isolated neutral Sr–Hf diatomic system, lowest electronic state found, relative to the separate atoms
functional: scalar-relativistic CCSD(T)
remark: not checked against measurements; lacks spin-orbit coupling, which matters here
interaction energy (1.1 Å apart): 145.7 eV
interaction energy (1.2 Å apart): 96.81 eV
interaction energy (1.3 Å apart): 65.02 eV
interaction energy (1.4 Å apart): 44.11 eV
interaction energy (1.5 Å apart): 30.20 eV
interaction energy (1.6 Å apart): 20.82 eV

amorphous In-Ga-Zn-O (In:Ga:Zn = 1:2:1), O atom (bonded to 2 In, 1 Ga and 1 Zn; 3.85 Å from the defect) at interstitial H (charge -1; as a hydroxyl; nearest metals Ga at 2.4 Å, In at 2.5 Å, Ga at 2.8 Å, Ga at 2.9 Å and In at 3.0 Å)
functional: r2SCAN meta-GGA
remark: such values missed their lab check; a learned potential made the glass; it may ionize in a larger cell; metals trap two of the electrons, and in HSE06 such forms are almost never as stable as charge +1; includes a lasting rearrangement of the glass
quadrupole coupling C_Q of ¹⁷O: -1.94 MHz
field-gradient asymmetry η: 0.58

V_O in amorphous In-Ga-Zn-O (In:Ga:Zn = 4:1:1 at. ratio), 23 sampled sites that can trap electrons, Fermi level at the conduction band minimum
functional: HISS
remark: a learned potential made the glass; not checked against measurements
share of sites whose stable charge is +2: 52 %
share of sites whose stable charge is 0: 48 %

pseudomorphic Mo on Au(100)
functional: RPBE
remark: the same calculation in r2SCAN+rVV10 missed its lab check on wetting
energy per atom to add monolayer 1 from the unstrained bulk metal (negative if it wets): 1.94 eV
energy per atom to add monolayer 2 from the unstrained bulk metal: -0.31 eV
energy per atom to add monolayer 3 from the unstrained bulk metal: 0.54 eV
change in surface energy from the first monolayer, against the bulk metal: 3.53 J/m²
binding energy per atom of the first monolayer against free atoms (positive if bound): 3.71 eV
energy per atom to bury the first monolayer under the substrate's top layer: -1.25 eV

clean TiSi2(001) with the C54 structure, reaction SiMe3(NMe2) → C5H14NSi* + H* (by C-H scission; SiMe3(NMe2) = (dimethylamino)trimethylsilane), 1.57 nm² cell, gas at 10 Pa
functional: transition-state theory on optB88-vdW//r2SCAN+rVV10
remark: r2SCAN+rVV10 missed its lab check on sticking probabilities; assumes that the H is carried off; includes a rearrangement of the surface; other bonds change too; the slab has a lower form
log10 of the net rate per site in s⁻¹, ignoring competing reactions (150 °C): 1.1
log10 of the net rate per site in s⁻¹, ignoring competing reactions (250 °C): 0.4
log10 of the net rate per site in s⁻¹, ignoring competing reactions (350 °C): 0.0
log10 of the net rate per site in s⁻¹, ignoring competing reactions (450 °C): -0.4

isolated neutral Mn–Se diatomic system, lowest electronic state found
functional: scalar-relativistic r2SCAN
energy of the next electron configuration found above the lowest (0.25 Å apart): 0.51 eV
energy of the next electron configuration found above the lowest (0.3 Å apart): 0.97 eV
energy of the next electron configuration found above the lowest (0.35 Å apart): 0.02 eV
energy of the next electron configuration found above the lowest (0.4 Å apart): 0.78 eV
energy of the next electron configuration found above the lowest (0.45 Å apart): 0.34 eV
energy of the next electron configuration found above the lowest (0.5 Å apart): 0.10 eV

Ag adatom on single-layer 1T-HfS2, unreacted with the surface
functional: r2SCAN+rVV10
remark: this method missed its lab check
binding energy against the free atom (positive if bound): 1.48 eV

reaction Si(CH3)2(N(C(CH3)(NCH3))(CH3))* → Me-amd* + Si(CH3)2* on Ru(0001), Me-amd: N,N'-dimethylacetamidinate
functional: rev-vdW-DF2
N-Si distance in the transition state (breaking bond): 2.41 Å
magnitude of the transition state's imaginary frequency (rigid slab): 128 cm-1
net Bader charge on the adsorbate in the transition state: -0.01 e
zero-point correction to the forward barrier: -0.04 eV